DFT results

Q: What does r2SCAN give for a Nb substitutional on Ti in TiIrRhIn (space group I-4m2) (1 in 8)?
A: The unit-cell parameter a is 4.207 angstrom, the c lattice constant is 7.077 angstrom, the mean dopant–neighbour distance over the 12 closest atoms is 2.833 angstrom and the lattice volume change on a per-atom basis is 0.513 %.

Task: estimate the r2SCAN result for MnIn2S2Se2 (space group C2).
Answer: unit-cell parameter a 8.053 angstrom, b 11.39 angstrom and c lattice constant 5.703 angstrom